r²SCAN predicts that Sr2MgWO6 (P4/mbm) has a volume of 12.7 Å³/atom.

GGA-PBE predicts that ZrHf3N4 (Cmmm, no. 65) (lattice fixed to that of ZrTi3N4) has a density of states within about 0.2 eV of the Fermi level of 0.260 states/eV per atom.